Computed values

Within r2SCAN+rVV10, interstitial Pt in trigonal Te (space group P3121) is found to have a distance between Pt and its nearest neighbor Te in the 0 charge state of 2.54 angstrom.